DFT results

* Bi2GeO5 (space group Cmc21), -3% biaxial strain in the (001) plane: MACE-MPA-0 (machine-learned potential) energy relative to the unstrained cell 14.66 meV/atom, mean in-plane stress, positive in tension -5.368 GPa
* Zn2HgBeSe4 (space group R3m), +3% uniaxial strain along [0001]: GGA-PBEsol energy relative to the unstrained cell 6.210 meV/atom, uniaxial stress, positive in tension 3.067 GPa
* Sr3CaSe4 (space group Pm-3m), +3.38% shear strain between [110] and [001]: LDA energy relative to the unstrained cell 2.376 meV/atom, shear stress 0.804 GPa
* Pb2Ti4O9F2 (space group C2/m), +2% biaxial strain in the (010) plane: r²SCAN energy relative to the unstrained cell 5.154 meV/atom, mean in-plane stress, positive in tension 3.556 GPa